one W atom adsorbed on the Mo(110) slab with an applied equibiaxial tensile strain of 1.5% by r2SCAN+rVV10 (remark: this method missed its lab check on metal adatoms) => adsorption energy from the free atom (negative if bound) -6.542 eV
W monomer on Cu(111) with a quarter of the first-layer atoms replaced by Sb by r2SCAN+rVV10 (remark: this method missed its lab check on metal adatoms; the adatom is metastable, as it's lower once it enters or rearranges the surface; functionals disagree on its spin; the added element's arrangement is assumed) => adsorption energy from the free atom (negative if bound) -3.385 eV
single Zn adatom on clean InAs(110) by r2SCAN+rVV10 (remark: this method missed its lab check on metal adatoms) => adsorption energy from the free atom (negative if bound) -0.991 eV
single Ni adatom on Si(100)-(2×1), with one OH and one H on each dimer, and every OH on the same side of the row by rev-vdW-DF2 (remark: the same calculation in r2SCAN+rVV10 missed its lab check on metal adatoms; it lies within the top layers, so is no ordinary adatom; the program warned about an electronic state) => adsorption energy from the free atom (negative if bound) -4.233 eV
a single Mo adatom on Ir(111) with a quarter monolayer of C by r2SCAN+rVV10 (remark: this method missed its lab check on metal adatoms; the added element's arrangement is assumed) => adsorption energy from the free atom (negative if bound) -6.745 eV
Al/Ru(10-10) (single adatom) by DFT-PBEsol (remark: the same calculation in r2SCAN+rVV10 missed its lab check on metal adatoms) => adsorption energy from the free atom (negative if bound) -5.044 eV
F/Au(100) (single adatom) by r2SCAN+rVV10 (remark: not checked against measurements) => adsorption energy from the free atom (negative if bound) -3.123 eV
lone Mn adatom on 3% biaxially compressed Al(111) by r2SCAN+rVV10 (remark: this method missed its lab check on metal adatoms) => adsorption energy from the free atom (negative if bound) -1.925 eV
single In adatom on clean NiAl(110) by r2SCAN+rVV10 (remark: this method missed its lab check on metal adatoms) => adsorption energy from the free atom (negative if bound) -2.849 eV
lone W adatom on 1.5% biaxially compressed Pt(111) by DFT-PBEsol (remark: the same calculation in r2SCAN+rVV10 missed its lab check on metal adatoms) => adsorption energy from the free atom (negative if bound) -6.720 eV
Mg/Ta(110) (single adatom) by DFT-PBEsol (remark: the same calculation in r2SCAN+rVV10 missed its lab check on metal adatoms) => adsorption energy from the free atom (negative if bound) -2.177 eV
a single Ti adatom on Fe(100) by RPBE (remark: the same calculation in r2SCAN+rVV10 missed its lab check on metal adatoms; functionals disagree on its spin) => adsorption energy from the free atom (negative if bound) -4.828 eV
single Os adatom on unpassivated Ti-terminated TiN(111) by r2SCAN+rVV10 (remark: this method missed its lab check on metal adatoms; the program warned about an electronic state; the slab's magnetism may be an artefact) => adsorption energy from the free atom (negative if bound) -7.629 eV
single rhenium adatom supported on monolayer SnS$_{2}$ in the 1T phase by rev-vdW-DF2 (remark: the same calculation in r2SCAN+rVV10 missed its lab check on metal adatoms; the adatom is metastable, as it's lower once it enters or rearranges the surface) => adsorption energy from the free atom (negative if bound) -5.613 eV